| formula | system | theory | remark | result |
|---|---|---|---|---|
| the reaction CH3C(O)2CHC(O)O* → CH3C(O)2CC(O)O* + H* on Rh(100) | - | harmonic transition-state theory on r2SCAN+rVV10//rev-vdW-DF2 | the same calculation in rev-vdW-DF2 missed its lab check on barriers | log10 of the rate constant of the forward reaction in s⁻¹ at 200 °C 5.0; log10 of the rate constant of the forward reaction in s⁻¹ at 300 °C 6.6; log10 of the rate constant of the forward reaction in s⁻¹ at 400 °C 7.7; log10 of the reverse reaction rate per site in s⁻¹ at unit coverages and 300 °C 5.6 |
| the reaction AlF2I* → AlFI* + F* on Al-terminated NiAl(100) | - | harmonic transition-state theory on r2SCAN+rVV10//rev-vdW-DF2 | the same calculation in rev-vdW-DF2 missed its lab check on barriers | log10 of the rate constant of the forward reaction in s⁻¹ at 200 °C 6.5; log10 of the rate constant of the forward reaction in s⁻¹ at 300 °C 7.6; log10 of the rate constant of the forward reaction in s⁻¹ at 400 °C 8.5; log10 of the reverse reaction rate per site in s⁻¹ at unit coverages and 300 °C 9.0; log10 of the reaction probability per incident gas molecule at 300 °C 0.0 |
| Ru(acac)2(CO)2(ads) → Ru(CH3C(O)CHC(CH2)O)(acac)(CO)2(ads) + H(ads) on Al-precovered Ru(10-15) (5.9 Al/nm²) | 1.69 nm² cell, acac: acetylacetonate | harmonic transition-state theory on rev-vdW-DF2 | this method missed its lab check on clean surfaces' barriers; may be too fast, as any rise to the separated fragments isn't counted | log10 of the rate constant of the forward reaction in s⁻¹ at 200 °C 7.3; log10 of the rate constant of the forward reaction in s⁻¹ at 300 °C 8.2; log10 of the rate constant of the forward reaction in s⁻¹ at 400 °C 8.8; log10 of the reaction probability per incident gas molecule at 300 °C 0.0 |
| reaction Mo((CH3)3CN)2(N(CH3)2)2* + O* → Mo(CH3C(CH2)(CH3)N)((CH3)3CN)(N(CH3)2)2* + OH* on Mo(321) precovered with 7.8 O per nm² | slab cell with a surface area of 1.67 nm² | harmonic transition-state theory on optB88-vdW//rev-vdW-DF2 | the same calculation in rev-vdW-DF2 missed its lab check on clean surfaces' barriers; the layer rearranges into a higher form than its reference, and a lower one may exist; it may split as it lands; may be too fast, as any rise to the separated fragments isn't counted | base-10 logarithm of the per-site forward rate constant in s⁻¹ at 200 °C and unit coverages -2.5; base-10 logarithm of the per-site forward rate constant in s⁻¹ at 300 °C and unit coverages 0.0; base-10 logarithm of the per-site forward rate constant in s⁻¹ at 400 °C and unit coverages 1.8 |